Sc2IrCu [P4/mmm] by r2SCAN meta-GGA → real dielectric function ε1(633 nm) -1.1, ε″(633 nm) 12
Ca6TeSe5 [C2/m] by r2SCAN+rVV10 → Bader volume averaged over Ca sites 14.0 Å^3, Bader volume averaged over Te sites 45.0 Å^3, Bader volume averaged over Se sites 38.6 Å^3
Ti3C2 [Fddd] by r2SCAN meta-GGA → imaginary part of the interband dielectric function at 0.5 eV 55, imaginary part of the interband dielectric function at 0.75 eV 28, imaginary part of the interband dielectric function at 1 eV 25, imaginary part of the interband dielectric function at 1.25 eV 24, imaginary part of the interband dielectric function at 1.5 eV 22, imaginary part of the interband dielectric function at 2 eV 15
SrAu5 [R32] by r2SCAN meta-GGA → unscreened Drude plasma frequency ħω_p 4.59 eV, lowest of the three principal unscreened plasma energies 4.19 eV, localized surface plasmon resonance quality factor −ε1/ε2 at 633 nm 0.88, solar-weighted absorptance of an optically thick sample 35 %, luminous transmittance T_lum for a 10 nm thin film 38 %, bandwidth of hyperbolic dispersion 0.00 eV
SrCuGe [P-6m2] by r2SCAN meta-GGA → unscreened Drude plasma frequency ħω_p 4.77 eV, lowest of the three principal unscreened plasma energies 2.16 eV, lowest plasmon energy 3.11 eV, above-plasmon transparency window width 0.00 eV, localized surface plasmon resonance quality factor −ε1/ε2 at 633 nm 0.70, solar-weighted absorptance of an optically thick sample 43 %
MgZnGa [Amm2] by r2SCAN meta-GGA → Zn–Ga nearest-neighbor distance 2.57 angstrom, Mg–Ga nearest-neighbor distance 2.83 angstrom
ZnBeSe2 [Pmc21] by r2SCAN meta-GGA → electric field gradient Vzz at Zn -1.12 ×10²¹ V/m², (Vxx − Vyy)/Vzz at the Zn site 0.11, absolute value of the nuclear quadrupole coupling constant of zinc 3.31 MHz, highest NQR transition frequency for Zn 0.991 MHz, electric field gradient Vzz at Be 0.058 ×10²¹ V/m², (Vxx − Vyy)/Vzz at the Be site 0.83
CaMg7Si8O24 [P1] by HSE06 hybrid DFT → calculated Eg^dir 6.72 eV, calculated electronic band gap Eg with SOC included 6.72 eV
LaS [P63/mmc] by r2SCAN+rVV10 → imaginary part of the interband dielectric function at 3 eV 2.4, imaginary part of the interband dielectric function at 5 eV 5.9
V6MoAl [Pm-3] by r2SCAN meta-GGA → wavelength at the reflectance minimum 410 nm, dip reflectance 55 %
SrMnOS [Pnma] by r2SCAN meta-GGA → average Bader charge of Sr 1.56 e, average Bader charge of Mn 1.29 e, average Bader charge of O -1.42 e, average Bader charge of S -1.42 e
K4Ag3Br10 [I4/mmm] by r2SCAN+rVV10 → Ag–Br nearest-neighbor distance 2.64 angstrom, K–Br nearest-neighbor distance 3.22 angstrom